1. monoclinic ZrO2, (Va_O–Ga_Zr) defect complex, charge -2, spin 1/2, on the O site with 3 Zr at a mean 2.09 Å, about C1 symmetry, nucleus: Zr with 6 O at 2.11 to 2.26 Å, with the most spin: HSE06 hybrid DFT (remark: hardly checked against measurements for such a metal; the orbital term is left out, and may be large; the isotropic part lacks core polarization) b(⁹¹Zr) (axial hf coupling, A∥ = a + 2b) 12.7 MHz